DFT results

Cu₂HgSnTe₂Se₂ (C2), at 300 K; r²SCAN+rVV10; frequency below which heat is carried in 100 nm grains (50%): 37 cm-1; frequency below which heat is carried in 100 nm grains (90%): 85 cm-1
SrRh₂B₂ (Fddd); DFT (r2SCAN); resistivity rise at 300 K: 0.43 % per K; resistivity at 77 K: 3.9 μΩ cm; resistivity of 8nm wire along best of three axes at 300 K: 50 μΩ cm; current weighted mean free path at 300 K: 12 nm; Drude lifetime at 300 K: 24 fs; electronic thermal conductivity by Wiedemann Franz at 300 K: 20 W/(m K)
BiRhO₃ (R3c); DFT (r2SCAN); highest phonon frequency: 586 cm-1; mean phonon frequency: 316 cm-1; Debye temperature of the mean phonon frequency: 606 K; widest phonon gap: 12 cm-1; zero point energy: 58.8 meV/atom; isochoric specific heat at 298 K: 0.278 J/(g K)
Ca2V3O8 (C2/m), at 600 K; r²SCAN+U; lattice thermal conductivity: 3.2 W/(m K); isotopically pure lattice thermal conductivity: 3.2 W/(m K); lattice thermal conductivity in 100 nm grains: 2.7 W/(m K); lattice thermal diffusivity: 1.0 mm²/s; isochoric heat capacity: 3.18 MJ/(m³ K); heat capacity weighted anharmonic linewidth percent of frequency: 7.6
CaSnI₄ (C2/m), at 300 K; r²SCAN+rVV10; frequency below which heat is carried (50%): 29 cm-1; frequency below which heat is carried (90%): 83 cm-1
La3NbO7 (C2221); DFT (r2SCAN) (remark: has imaginary modes); most imaginary phonon frequency: -64 cm-1; highest phonon frequency: 785 cm-1; highest longitudinal phonon frequency at gamma: 785 cm-1
Sr₆CdSn(BO₃)₆ (R3̄), free holes; r²SCAN + spin-orbit coupling (remark: The holes are so heavy that they may hop rather than move in bands, which the calculation assumes); highest power factor over relaxation time (300 K): 7.7 ×10¹⁰ W/(m K² s); highest power factor over relaxation time (600 K): 7.3 ×10¹⁰ W/(m K² s); highest power factor over relaxation time (900 K): 6.4 ×10¹⁰ W/(m K² s)
AgBS₂ (C2/c); r²SCAN and r²SCAN+rVV10 (remark: has imaginary modes); electronic permittivity: 5.93; refractive index: 2.44; birefringence: 0.261; reflectance below the gap: 0.175; electronic polarisability: 10.9 Å³ per formula unit; highest polar longitudinal frequency: 723 cm-1